Simulation summary

Within BLYP, CsCl-type RuSi (space group Pm-3m) is found to have a bulk modulus of 204 GPa.

Within GFN1-xTB (tight binding), TaNbW2Se8 (space group P-6m2) (remark: without LO-TO splitting) is found to have a highest Γ-point phonon frequency of 298 cm^-1.

Within GGA-PBE, HfSi2GeO8 (space group P2/m) is found to have an average of the 6 shortest interatomic distances from the Si site of 1.833 angstrom.

Within optB88-vdW, In4Cl3Br (space group P4/mmm) (at 3 GPa) is found to have a calculated smallest direct gap of 0.935 eV.

RbK5Cl6 (space group C2/m) (+2.25% biaxial strain in the (100) plane, other dimensions held) was studied in GGA-PBEsol, where its ⟨dNN⟩ equals 3.157 angstrom, its shortest Cl–neighbor distance in the first coordination shell equals 3.133 angstrom and its first-shell Cl bond distance (max.) equals 3.262 angstrom.

hafnium mononitride (space group P63/mmc) was studied in r²SCAN, where its frequency of the lowest Γ-point optical mode (negative values denote imaginary frequencies) equals 128.8 cm^-1.

Within GGA-PBE, Cu2GeO2 (space group C2/c) is found to have an average of the 4 shortest interatomic distances from the Ge site of 2.112 angstrom.

scandium aluminate (space group Cm) was studied in rSCAN (remark: doubtful: it includes the strain energy of another functional's geometry), where its E_f equals -3.50 eV/atom.

Within GGA-PBE, Mg2Cu5 (space group I4/mmm) (+1.5% biaxial strain in the (001) plane) is found to have an average DOS within approximately ±0.2 eV of the Fermi level of 0.334 states/eV per atom and an average in-plane stress (tensile positive) of 1.143 GPa.

A freestanding sheet of SnSSe was studied in HSE03, where its calculated band gap equals 0.59 eV.

A sheet of PdPtSe2S2 was studied in GGA-PBEsol, where its unit cell dimension a equals 5.514 angstrom, its cell length b equals 5.618 angstrom, its ⟨dNN⟩ equals 2.280 angstrom, its vertical distance between the top and bottom atoms equals 1.653 angstrom, its shortest Se–neighbor distance in the first coordination shell equals 2.388 angstrom and its first-shell Se bond distance (max.) equals 2.414 angstrom.

lead manganese tungstate (space group R-3m) was studied in PBE+U, where its largest atomic spin magnetic moment equals 4.600 μB.

Within PET-MAD-S 1.6 (machine-learned potential), LiPd2Sb (space group Fm-3m) is found to have an atomic volume of 16.0 Å3/atom.

Within PET-OMat-S+D3(BJ) (machine-learned potential), K2NiCl4 (space group P4/mmm) is found to have a stiffness matrix element C44 of 11.19 GPa, a Poisson's ratio (Voigt–Reuss–Hill average) of 0.226, a polycrystalline longitudinal sound velocity of 3.553 km/s, a transverse acoustic velocity vT in polycrystalline form of 2.114 km/s and a ΘD (elastic) of 230.0 K.

Within GGA-PBEsol, LiCrS2 (space group C2/m) is found to have a unit cell dimension a of 5.818 angstrom, a cell length b of 3.442 angstrom, a c-axis length of 5.958 angstrom, a ρ_calc of 3.425 g/cm3, a ⟨dNN⟩ of 2.418 angstrom and a conventional unit-cell parameter β of 90.45 °. Experiment gives LiCrS2 (ordered NiAs type, P-3m1) a density of 3.26 g/cm³ (X-ray density, X-ray diffraction).

Within r²SCAN, SnGe2Si3N8 (space group Pm) (remark: without LO-TO splitting) is found to have a highest Γ-point phonon frequency of 1047 cm^-1.

Within GGA-PBEsol, Sc6InN7 (space group C2/m) is found to have an atomic volume of 11.3 Å3/atom.

CdMnSeTe (space group Cm) (+1.5% uniaxial strain along [100], other dimensions held) was studied in SevenNet-l3i5 (machine-learned potential), where its strain energy Es equals 1.224 meV atom⁻¹ and its σ (uniaxial, tension positive) equals 0.837 GPa.

ZrPt3Se5Te3 (space group P3m1) (+2% biaxial strain in the (0001) plane) was studied in PBE+D3(BJ), where its average DOS within approximately ±0.4 eV of the Fermi level equals 0.342 states/eV per atom, its strain energy Es equals 8.419 meV atom⁻¹ and its average in-plane stress (tensile positive) equals 2.921 GPa.

Within GGA-PBEsol, anti-Ruddlesden–Popper Ca4As2O (space group I4/mmm) is found to have an atomic volume of 22.1 Å3/atom.

Within GGA-PBE, Hf3ZrN4 (space group Cmmm) (at 3 GPa) is found to have an atomic volume of 11.7 Å3/atom.

Within r²SCAN, PdBi (space group P63/mmc) (remark: without LO-TO splitting) is found to have a highest Γ-point phonon frequency of 175 cm^-1.

WMo2S6 (space group P3m1) was studied in GFN1-xTB (tight binding) (remark: doubtful: it relaxed to a cell whose proportions differ from the given one's by over 8%), where its CBM effective mass equals 0.84 m_e.

Al2SeS (space group P-6m2) (at 2 GPa) was studied in LDA, where its calculated smallest direct gap equals 2.158 eV.

YAl3O6 (space group R3) (on the lattice of InAl3O6) was studied in GGA-PBE (remark: doubtful), where its harmonic average of the effective mass of holes over crystal directions equals 1.967 m_e.

K2CdZnP2 (space group P-6m2) (on the lattice of K2CdZnAs2) was studied in GGA-PBEsol, where its ⟨dNN⟩ equals 2.861 angstrom and its average of the 3 shortest interatomic distances from the P site equals 2.522 angstrom.

NaLiAl2O4 (space group C2/m) (+1.2% shear strain between [001] and [010]) was studied in SevenNet-l3i5+D3(BJ) (machine-learned potential), where its strain energy Es equals 0.482 meV atom⁻¹ and its τ_shear equals 1.461 GPa.

Within GGA-PBEsol, Ag2NiSn (space group Pm) is found to have a unit cell dimension a of 5.192 angstrom, a cell length b of 4.446 angstrom, a c-axis length of 5.653 angstrom, a ρ_calc of 10.00 g/cm3, a ⟨dNN⟩ of 2.688 angstrom and a conventional unit-cell parameter β of 90.28 °.

Within PET-OMat-S (machine-learned potential), CsKBr2 (space group P-3m1) (-0.75% biaxial strain in the (0001) plane) is found to have a strain energy Es of 0.335 meV atom⁻¹ and an average in-plane stress (tensile positive) of -0.164 GPa.

Within HSE, SrPbTi2O6 (space group I-42m) is found to have a calculated band gap of 3.12 eV. As measured, Pb0.5Sr0.5TiO3 (alloy) has an optical gap of 3.55 eV (film).

Al2InGa3N3Sb3 (space group P31m) was studied in MACE-MPA-0 (machine-learned potential) (remark: without LO-TO splitting), where its highest Γ-point phonon frequency equals 616 cm^-1.

A freestanding sheet of NaSbSeTe (+1.2% uniaxial strain along a shortest lattice vector) was studied in rev-vdW-DF2, where its calculated smallest direct gap equals 0.551 eV.